Calculated properties

[r2SCAN+U] NiCoV4O12 (P1): V_zz at the Ni nucleus = 1.86 ×10²¹ V/m², EFG asymmetry (Ni) = 0.06, absolute value of eQV_zz/h at the nickel nucleus = 7.29 MHz, highest nuclear quadrupole resonance frequency of nickel = 3.65 MHz, V_zz at the Co nucleus = 8.69 ×10²¹ V/m², EFG asymmetry (Co) = 0.27